Calculated properties

At the HSE06+SOC level, electron transport in Li2O13Ti6 [C2/m, monoclinic] (remark: The electrons are so heavy that they may hop rather than move in bands, which the calculation assumes) shows a thermopower S with 1e+18 carriers/cm³ at 600 K of -827 μV/K, a thermopower S with 1e+19 carriers/cm³ at 600 K of -629 μV/K, a thermopower S with 1e+20 carriers/cm³ at 600 K of -430 μV/K and a thermopower S with 1e+21 carriers/cm³ at 600 K of -230 μV/K.
At the HSE06+SOC level, holes in AsSb3Sn2Zn2 [C2, monoclinic] shows a thermopower S with 1e+18 carriers/cm³ at 600 K of 372 μV/K, a thermopower S with 1e+19 carriers/cm³ at 600 K of 271 μV/K and a thermopower S with 1e+20 carriers/cm³ at 600 K of 130 μV/K.
According to HSE06+SOC, holes in Cu2SO4 [Fddd] has a thermopower S with 1e+18 carriers/cm³ at 600 K of 794 μV/K, a thermopower S with 1e+19 carriers/cm³ at 600 K of 596 μV/K, a thermopower S with 1e+20 carriers/cm³ at 600 K of 397 μV/K and a thermopower S with 1e+21 carriers/cm³ at 600 K of 200 μV/K.
According to HSE06+SOC, holes in HgSe2Zn [Cm, monoclinic] has a thermopower S with 1e+18 carriers/cm³ at 600 K of 556 μV/K, a thermopower S with 1e+19 carriers/cm³ at 600 K of 362 μV/K, a thermopower S with 1e+20 carriers/cm³ at 600 K of 196 μV/K and a thermopower S with 1e+21 carriers/cm³ at 600 K of 81 μV/K.
At the r2SCAN+SOC level, electrons in Cu2HgGeTe2Se2 [C2] (remark: The undoped crystal's own electrons and holes change the coefficient by 10 μV/K or more up to 10¹⁹ per cm³ at 300 K, up to 10¹⁹ at 600 K and up to 10²⁰ at 900 K, and the second set's often at heavier doping and lower temperature too. Those values hang on the overlap, and on giving electrons and holes the same relaxation time. r2SCAN can close a real gap. HSE06 gives these bands a gap of 0.34 eV) shows a thermopower S with 1e+18 carriers/cm³ at 600 K of -69 μV/K, a thermopower S with 1e+19 carriers/cm³ at 600 K of -89 μV/K and a thermopower S with 1e+20 carriers/cm³ at 600 K of -95 μV/K.
According to HSE06+SOC, electron transport in Ge7Ir3 [Im-3m, cubic] has a thermopower S with 1e+18 carriers/cm³ at 600 K of 50 μV/K, a thermopower S with 1e+19 carriers/cm³ at 600 K of 49 μV/K, a thermopower S with 1e+20 carriers/cm³ at 600 K of 37 μV/K and a thermopower S with 1e+21 carriers/cm³ at 600 K of -42 μV/K.
At the r2SCAN+SOC level, holes in SrP3 [C2/m] (remark: The undoped crystal's own electrons and holes change the coefficient by 10 μV/K or more up to 10¹⁸ per cm³ at 600 K and up to 10¹⁹ at 900 K, and the second set's often at heavier doping and lower temperature too. Those values, of which some even have their sign reversed, hang on the gap, and on giving electrons and holes the same relaxation time. r2SCAN usually makes a gap too narrow. HSE06 gives these bands a gap of 0.96 eV) shows a thermopower S with 1e+18 carriers/cm³ at 600 K of 475 μV/K, a thermopower S with 1e+19 carriers/cm³ at 600 K of 438 μV/K, a thermopower S with 1e+20 carriers/cm³ at 600 K of 243 μV/K and a thermopower S with 1e+21 carriers/cm³ at 600 K of 57 μV/K.
At the HSE06+SOC level, holes in Mo2Te6W [P3m1, trigonal] shows a thermopower S with 1e+18 carriers/cm³ at 600 K of 455 μV/K, a thermopower S with 1e+19 carriers/cm³ at 600 K of 258 μV/K, a thermopower S with 1e+20 carriers/cm³ at 600 K of 86 μV/K and a thermopower S with 1e+21 carriers/cm³ at 600 K of 78 μV/K.
At the r2SCAN+SOC level, electrons in BaSF [C2/m] shows a thermopower S with 1e+18 carriers/cm³ at 600 K of -750 μV/K, a thermopower S with 1e+19 carriers/cm³ at 600 K of -552 μV/K, a thermopower S with 1e+20 carriers/cm³ at 600 K of -355 μV/K and a thermopower S with 1e+21 carriers/cm³ at 600 K of -166 μV/K.
At the r2SCAN+SOC level, electron transport in HfPtSi [Pnma, orthorhombic] (remark: The undoped crystal's own electrons and holes change the coefficient by 10 μV/K or more up to 10²⁰ per cm³ at 300 K, up to 10²⁰ at 600 K and up to 10²¹ at 900 K, and the second set's often at heavier doping and lower temperature too. Those values hang on the overlap, and on giving electrons and holes the same relaxation time. HSE06 gives these bands no gap) shows a thermopower S with 1e+18 carriers/cm³ at 600 K of -8 μV/K, a thermopower S with 1e+19 carriers/cm³ at 600 K of -10 μV/K, a thermopower S with 1e+20 carriers/cm³ at 600 K of -26 μV/K and a thermopower S with 1e+21 carriers/cm³ at 600 K of -55 μV/K.
According to HSE06+SOC, electrons in PbAs2O6 [P-31m] has a thermopower S with 1e+18 carriers/cm³ at 600 K of -456 μV/K, a thermopower S with 1e+19 carriers/cm³ at 600 K of -262 μV/K and a thermopower S with 1e+20 carriers/cm³ at 600 K of -100 μV/K.
According to r2SCAN+SOC, holes in CuInSTe [I212121, orthorhombic] (remark: The undoped crystal's own electrons and holes change the coefficient by 10 μV/K or more up to 10¹⁸ per cm³ at 300 K, up to 10¹⁹ at 600 K and up to 10²⁰ at 900 K, and the second set's often at heavier doping and lower temperature too. Those values, of which some even have their sign reversed, hang on the gap, and on giving electrons and holes the same relaxation time. r2SCAN usually makes a gap too narrow. HSE06 gives these bands a gap of 0.71 eV) has a thermopower S with 1e+18 carriers/cm³ at 600 K of -87 μV/K, a thermopower S with 1e+19 carriers/cm³ at 600 K of 255 μV/K, a thermopower S with 1e+20 carriers/cm³ at 600 K of 233 μV/K and a thermopower S with 1e+21 carriers/cm³ at 600 K of 113 μV/K.
According to r2SCAN+SOC, electrons in Ruddlesden-Popper Ba2PbO4 [I4/mmm] has a thermopower S with 1e+18 carriers/cm³ at 600 K of -489 μV/K, a thermopower S with 1e+19 carriers/cm³ at 600 K of -294 μV/K and a thermopower S with 1e+20 carriers/cm³ at 600 K of -124 μV/K.
According to r2SCAN+SOC, holes in Ag2HgSiS4 [Pmn21] (remark: The undoped crystal's own electrons and holes change the coefficient by 10 μV/K or more up to 10¹⁸ per cm³ at 900 K, and the second set's often at heavier doping and lower temperature too. Those values hang on the gap, and on giving electrons and holes the same relaxation time. r2SCAN usually makes a gap too narrow. HSE06 gives these bands a gap of 1.65 eV) has a thermopower S with 1e+18 carriers/cm³ at 600 K of 614 μV/K, a thermopower S with 1e+19 carriers/cm³ at 600 K of 416 μV/K, a thermopower S with 1e+20 carriers/cm³ at 600 K of 230 μV/K and a thermopower S with 1e+21 carriers/cm³ at 600 K of 95 μV/K.
According to r2SCAN+SOC, holes in Na2C6O4Br2·4H2O [P-1, triclinic] has a thermopower S with 1e+18 carriers/cm³ at 600 K of 723 μV/K, a thermopower S with 1e+19 carriers/cm³ at 600 K of 525 μV/K, a thermopower S with 1e+20 carriers/cm³ at 600 K of 325 μV/K and a thermopower S with 1e+21 carriers/cm³ at 600 K of 119 μV/K.
According to r2SCAN+SOC, electron transport in Ga5La3O14Si [P3, trigonal] has a thermopower S with 1e+18 carriers/cm³ at 600 K of -478 μV/K, a thermopower S with 1e+19 carriers/cm³ at 600 K of -283 μV/K and a thermopower S with 1e+20 carriers/cm³ at 600 K of -114 μV/K.
At the r2SCAN+SOC level, holes in orthorhombic La2O5Ti shows a thermopower S with 1e+18 carriers/cm³ at 600 K of 767 μV/K, a thermopower S with 1e+19 carriers/cm³ at 600 K of 569 μV/K, a thermopower S with 1e+20 carriers/cm³ at 600 K of 370 μV/K and a thermopower S with 1e+21 carriers/cm³ at 600 K of 171 μV/K.
At the r2SCAN+SOC level, electron transport in Ag2CdS4Sn [Pm, monoclinic] (remark: The undoped crystal's own electrons and holes change the coefficient by 10 μV/K or more up to 10¹⁹ per cm³ at 300 K, up to 10¹⁹ at 600 K and up to 10²⁰ at 900 K, and the second set's often at heavier doping and lower temperature too. Those values hang on the gap, and on giving electrons and holes the same relaxation time. r2SCAN can close a real gap. HSE06 gives these bands a gap of 0.41 eV) shows a thermopower S with 1e+18 carriers/cm³ at 600 K of -40 μV/K, a thermopower S with 1e+19 carriers/cm³ at 600 K of -58 μV/K and a thermopower S with 1e+20 carriers/cm³ at 600 K of -82 μV/K.
At the r2SCAN+SOC level, electron transport in B4Rh8Zn5 [Cmmm, orthorhombic] (remark: The undoped crystal's own electrons and holes change the coefficient by 10 μV/K or more up to 10²¹ per cm³ at 300 K, up to 10²¹ at 600 K and up to 10²¹ at 900 K, and the second set's often at heavier doping and lower temperature too. Those values, of which some even have their sign reversed, hang on the overlap, and on giving electrons and holes the same relaxation time. r2SCAN can close a real gap) shows a thermopower S with 1e+18 carriers/cm³ at 600 K of 7 μV/K, a thermopower S with 1e+19 carriers/cm³ at 600 K of 7 μV/K, a thermopower S with 1e+20 carriers/cm³ at 600 K of 7 μV/K and a thermopower S with 1e+21 carriers/cm³ at 600 K of 9 μV/K.
According to r2SCAN+SOC, holes in Ba3O7Sr4 [Immm, orthorhombic] has a thermopower S with 1e+18 carriers/cm³ at 600 K of 760 μV/K, a thermopower S with 1e+19 carriers/cm³ at 600 K of 562 μV/K, a thermopower S with 1e+20 carriers/cm³ at 600 K of 368 μV/K and a thermopower S with 1e+21 carriers/cm³ at 600 K of 196 μV/K.
According to r2SCAN+SOC, electron transport in Ag2F6Ti [P42/mnm, tetragonal] (remark: The electrons are so heavy that they may hop rather than move in bands, which the calculation assumes) has a thermopower S with 1e+18 carriers/cm³ at 600 K of -791 μV/K, a thermopower S with 1e+19 carriers/cm³ at 600 K of -593 μV/K, a thermopower S with 1e+20 carriers/cm³ at 600 K of -395 μV/K and a thermopower S with 1e+21 carriers/cm³ at 600 K of -201 μV/K.
At the r2SCAN+SOC level, holes in tellurobismuthite (Bi2Te3) (remark: The undoped crystal's own electrons and holes change the coefficient by 10 μV/K or more up to 10¹⁹ per cm³ at 300 K, up to 10²⁰ at 600 K and up to 10²⁰ at 900 K, and the second set's often at heavier doping and lower temperature too. Those values hang on the gap, and on giving electrons and holes the same relaxation time. r2SCAN usually makes a gap too narrow. HSE06 gives these bands a gap of 0.10 eV) shows a thermopower S with 1e+18 carriers/cm³ at 600 K of 19 μV/K, a thermopower S with 1e+19 carriers/cm³ at 600 K of 69 μV/K, a thermopower S with 1e+20 carriers/cm³ at 600 K of 169 μV/K and a thermopower S with 1e+21 carriers/cm³ at 600 K of 83 μV/K.
According to r2SCAN+SOC, electron transport in hexagonal BiRb3 [P63/mmc, hexagonal] (remark: The undoped crystal's own electrons and holes change the coefficient by 10 μV/K or more up to 10¹⁸ per cm³ at 300 K, up to 10¹⁹ at 600 K and up to 10¹⁹ at 900 K, and the second set's often at heavier doping and lower temperature too. Those values hang on the overlap, and on giving electrons and holes the same relaxation time. r2SCAN can close a real gap. HSE06 gives these bands no gap) has a thermopower S with 1e+18 carriers/cm³ at 600 K of -70 μV/K, a thermopower S with 1e+19 carriers/cm³ at 600 K of -71 μV/K and a thermopower S with 1e+20 carriers/cm³ at 600 K of -51 μV/K.
At the HSE06+SOC level, holes in CaO3Pt [Cmcm, orthorhombic] shows a thermopower S with 1e+18 carriers/cm³ at 600 K of 819 μV/K, a thermopower S with 1e+19 carriers/cm³ at 600 K of 621 μV/K, a thermopower S with 1e+20 carriers/cm³ at 600 K of 422 μV/K and a thermopower S with 1e+21 carriers/cm³ at 600 K of 225 μV/K.
At the HSE06+SOC level, holes in HfO4Ti [P21212, orthorhombic] shows a thermopower S with 1e+18 carriers/cm³ at 600 K of 798 μV/K, a thermopower S with 1e+19 carriers/cm³ at 600 K of 600 μV/K, a thermopower S with 1e+20 carriers/cm³ at 600 K of 403 μV/K and a thermopower S with 1e+21 carriers/cm³ at 600 K of 220 μV/K.
According to r2SCAN+SOC, holes in As3LaMg3 [P63/mmc, hexagonal] (remark: The undoped crystal's own electrons and holes change the coefficient by 10 μV/K or more up to 10¹⁸ per cm³ at 900 K, and the second set's often at heavier doping and lower temperature too. Those values hang on the gap, and on giving electrons and holes the same relaxation time. r2SCAN usually makes a gap too narrow. HSE06 gives these bands a gap of 1.20 eV) has a thermopower S with 1e+18 carriers/cm³ at 600 K of 638 μV/K, a thermopower S with 1e+19 carriers/cm³ at 600 K of 442 μV/K, a thermopower S with 1e+20 carriers/cm³ at 600 K of 255 μV/K and a thermopower S with 1e+21 carriers/cm³ at 600 K of 115 μV/K.
At the HSE06+SOC level, electron transport in rock salt IK shows a thermopower S with 1e+18 carriers/cm³ at 600 K of -441 μV/K, a thermopower S with 1e+19 carriers/cm³ at 600 K of -248 μV/K and a thermopower S with 1e+20 carriers/cm³ at 600 K of -90 μV/K.
According to r2SCAN+SOC, electron transport in AlAsGaP [R3m, rhombohedral] has a thermopower S with 1e+18 carriers/cm³ at 600 K of -589 μV/K, a thermopower S with 1e+19 carriers/cm³ at 600 K of -392 μV/K, a thermopower S with 1e+20 carriers/cm³ at 600 K of -206 μV/K and a thermopower S with 1e+21 carriers/cm³ at 600 K of -84 μV/K.
At the r2SCAN+SOC level, holes in Ca3(BH4)3(BO3) [Cmc21] shows a thermopower S with 1e+18 carriers/cm³ at 600 K of 713 μV/K, a thermopower S with 1e+19 carriers/cm³ at 600 K of 515 μV/K, a thermopower S with 1e+20 carriers/cm³ at 600 K of 318 μV/K and a thermopower S with 1e+21 carriers/cm³ at 600 K of 128 μV/K.
At the r2SCAN+SOC level, electron transport in AgK2S4V [Fddd, orthorhombic] (remark: The undoped crystal's own electrons and holes change the coefficient by 10 μV/K or more up to 10¹⁸ per cm³ at 900 K, and the second set's often at heavier doping and lower temperature too. Those values hang on the gap, and on giving electrons and holes the same relaxation time. r2SCAN usually makes a gap too narrow. HSE06 gives these bands a gap of 2.31 eV; The electrons are so heavy that they may hop rather than move in bands, which the calculation assumes) shows a thermopower S with 1e+18 carriers/cm³ at 600 K of -795 μV/K, a thermopower S with 1e+19 carriers/cm³ at 600 K of -596 μV/K, a thermopower S with 1e+20 carriers/cm³ at 600 K of -399 μV/K and a thermopower S with 1e+21 carriers/cm³ at 600 K of -208 μV/K.
At the r2SCAN+SOC level, electron transport in RuSi2 [Cmce, orthorhombic] (remark: The undoped crystal's own electrons and holes change the coefficient by 10 μV/K or more up to 10¹⁸ per cm³ at 600 K and up to 10¹⁹ at 900 K, and the second set's often at heavier doping and lower temperature too. Those values, of which some even have their sign reversed, hang on the gap, and on giving electrons and holes the same relaxation time. HSE06 gives these bands a gap of 1.13 eV) shows a thermopower S with 1e+18 carriers/cm³ at 600 K of -756 μV/K, a thermopower S with 1e+19 carriers/cm³ at 600 K of -569 μV/K, a thermopower S with 1e+20 carriers/cm³ at 600 K of -373 μV/K and a thermopower S with 1e+21 carriers/cm³ at 600 K of -189 μV/K.
According to HSE06+SOC, electron transport in LaO6SbSr2 [P21/c, monoclinic] has a thermopower S with 1e+18 carriers/cm³ at 600 K of -583 μV/K, a thermopower S with 1e+19 carriers/cm³ at 600 K of -387 μV/K, a thermopower S with 1e+20 carriers/cm³ at 600 K of -207 μV/K and a thermopower S with 1e+21 carriers/cm³ at 600 K of -88 μV/K.